Calculated properties

Calculations on a neutral Zr vacancy in ScZrRu2 (Fm-3m) (32-atom cell, from the pure elements) with GGA-PBEsol yield a defect formation enthalpy ΔHf of 5.7 eV.
With PET-OMat-S (machine-learned potential), we obtain for a neutral V_Au center in Au₄In (C2/m) (Au-rich limit, 30-atom supercell) a defect formation enthalpy ΔHf of 0.2 eV.
With r2SCAN+rVV10, we obtain for Ti₄AlN₃ (P6₃/mmc) a formation enthalpy of -1.7 eV atom⁻¹.
With HSE, we obtain for Ba₃Hf₂ZrO₉ (P-3m1) a calculated width of the largest electronic gap close to EF of 4.981 eV and a calculated ε(lowest unoccupied) − ε(highest occupied) of 4.981 eV.
Calculations on La2YAg6Al6 (Fmmm) with r²SCAN yield a mass density of 6.199 g/cc, a mean nearest-neighbour distance of 2.744 Å, an a-axis length of 6.085 Å, a lattice parameter b of 11.36 Å, a cell length c of 18.22 Å and an average distance from Y to its 16 nearest neighbors of 3.429 Å.
With GGA-PBEsol, we obtain for Cs₂AuMnBr₆ (I4/mmm) a total magnetic moment per atom of 0.4 μB/atom.
With GGA-PBEsol, we obtain for Ag₄Fe₂Sn₂Se₇S (Pm) (remark: not the ground state) an average distance from Se to its 4 nearest neighbors of 2.551 Å and an average distance from S to its 4 nearest neighbors of 2.428 Å.
With HISS, we obtain for a Si_Ge center in PuGe₃ (Pm-3m) (16.7% Si doping) (remark: not the ground state; doubtful: the cells may be in different spin or electronic states, so their differences needn't come from the stated change) a density of states within about 0.4 eV of the Fermi energy of 0.405 states/eV per atom, a spin polarization P close to the Fermi level of 2.77 %, a total spin moment per cell of 9.59 μB and a largest single-site spin moment (m_max) of 4.679 μB.
Calculations on AuCuIn (I4mm) with r²SCAN yield a formation enthalpy of -0.1 eV atom⁻¹.
Calculations on ScWN3 (P21/m) with TM yield a calculated smallest valence-to-conduction band gap at the same k-point of 1.802 eV.
Calculations on a 2D form of Ta₂BSe₂ (R-3m) (1-layer-thick film) with HSE06+D3(BJ) (remark: doubtful: it includes the strain energy of another functional's geometry) yield a formation enthalpy of -0.8 eV atom⁻¹.
With OFR2, we obtain for Ti12NiAl3 (P4/mmm) a density of states within about 0.4 eV of the Fermi energy of 1.241 states/eV per atom.
With r2SCAN+D4, we obtain for CaAuInGa (C2/m) a calculated E_gap of 0.0 eV.
With r²SCAN, we obtain for a Ta_Al center in ScAlO₃ perovskite (Pnma) (12.5% Ta doping) a total spin moment per cell of 2 μB and a largest single-site spin moment (m_max) of 0.649 μB.
With r²SCAN, we obtain for a (100)-oriented surface of YMoO₃ (Pnma) (8.8 Å slab) (remark: not the ground state) a mean nearest-neighbour distance of 2.076 Å, a geometric slab thickness excluding atomic radii of 7.500 Å and a closest atom–atom distance of 1.976 Å.
With r²SCAN, we obtain for PdCrO4 (I41md) an a-axis length of 6.317 Å, a cell length c of 6.012 Å, a mass density of 6.159 g/cc, a mean nearest-neighbour distance of 1.911 Å and a closest atom–atom distance of 1.900 Å.